Computed values

Formula & Case & Functional & Remark & Cl-Mo bond distance [angstrom] & Height along the surface normal, measured from the adsorbate-free slab's topmost heavy atom [angstrom] \\
\hline
fluorinated wurtzite ZnO(10-10), with 11.9 F per nm² & Cl atom (bonded to Mo) of intact adsorbed MoO2Cl2, coverage 0.75 per nm² & r2SCAN+rVV10 & the surface is metastable, as it has a lower form; partly dissociated, with a bond stretched by over 18%; at best metastable, as a reacted form is lower; a bond of the surface opens & 2.27 & 2.2 \\